Calculated properties

Calculations on HCl adsorbed on RhAl(110) exposing both Al and Rh atoms with rev-vdW-DF2 (remark: this method missed its lab check on binding energies; some starts fell apart, so it may be short-lived) yield a Gibbs adsorption energy within the harmonic approximation at 200 °C and 10 Pa of 0.67 eV, a Gibbs adsorption energy within the harmonic approximation at 300 °C and 10 Pa of 0.86 eV and a Gibbs adsorption energy within the harmonic approximation at 400 °C and 10 Pa of 1.05 eV.
With rev-vdW-DF2, we obtain for TiCl4 adsorbed on Al-terminated γ-TiAl(110) (remark: this method missed its lab check on binding energies) a Gibbs adsorption energy within the harmonic approximation at 200 °C and 10 Pa of -1.10 eV, a Gibbs adsorption energy within the harmonic approximation at 300 °C and 10 Pa of -0.83 eV and a Gibbs adsorption energy within the harmonic approximation at 400 °C and 10 Pa of -0.56 eV.
Calculations on cyclic CH$_2$CH$_2$CH$_2$CH$_2$CH$_2$CH$_2$CHCH adsorbed on the Rh(111) surface with rev-vdW-DF2 (remark: this method missed its lab check on binding energies) yield a Gibbs adsorption energy within the harmonic approximation at 200 °C and 10 Pa of -0.34 eV, a Gibbs adsorption energy within the harmonic approximation at 300 °C and 10 Pa of -0.07 eV and a Gibbs adsorption energy within the harmonic approximation at 400 °C and 10 Pa of 0.21 eV.
Calculations on C$_2$H$_6$ adsorbed on the Ni(111) surface with optB88-vdW//rev-vdW-DF2 (remark: the same calculation in rev-vdW-DF2 missed its lab check on binding energies) yield a Gibbs adsorption energy within the harmonic approximation at 200 °C and 10 Pa of 0.64 eV, a Gibbs adsorption energy within the harmonic approximation at 300 °C and 10 Pa of 0.83 eV and a Gibbs adsorption energy within the harmonic approximation at 400 °C and 10 Pa of 1.01 eV.
With optB88-vdW//rev-vdW-DF2, we obtain for HCl adsorbed on Si-terminated PtSi(011) (axes b < a < c) (remark: the same calculation in rev-vdW-DF2 missed its lab check on binding energies) a Gibbs adsorption energy within the harmonic approximation at 200 °C and 10 Pa of 0.67 eV, a Gibbs adsorption energy within the harmonic approximation at 300 °C and 10 Pa of 0.87 eV and a Gibbs adsorption energy within the harmonic approximation at 400 °C and 10 Pa of 1.06 eV.
With optB88-vdW//rev-vdW-DF2, we obtain for HF adsorbed on the Ir(211) surface (remark: the same calculation in rev-vdW-DF2 missed its lab check on binding energies) a Gibbs adsorption energy within the harmonic approximation at 200 °C and 10 Pa of 0.65 eV, a Gibbs adsorption energy within the harmonic approximation at 300 °C and 10 Pa of 0.84 eV and a Gibbs adsorption energy within the harmonic approximation at 400 °C and 10 Pa of 1.03 eV.
With rev-vdW-DF2, we obtain for Cu(P(CH3)3)Cp adsorbed on Cu(111) (remark: this method missed its lab check on binding energies) a Gibbs adsorption energy within the harmonic approximation at 200 °C and 10 Pa of 0.12 eV, a Gibbs adsorption energy within the harmonic approximation at 300 °C and 10 Pa of 0.39 eV and a Gibbs adsorption energy within the harmonic approximation at 400 °C and 10 Pa of 0.66 eV.
With RPBE//rev-vdW-DF2, we obtain for SiH2F2 adsorbed on Mo/Si-terminated tetragonal MoSi2(110) (remark: the same calculation in rev-vdW-DF2 missed its lab check on binding energies) a Gibbs adsorption energy within the harmonic approximation at 200 °C and 10 Pa of 0.62 eV, a Gibbs adsorption energy within the harmonic approximation at 300 °C and 10 Pa of 0.87 eV and a Gibbs adsorption energy within the harmonic approximation at 400 °C and 10 Pa of 1.11 eV.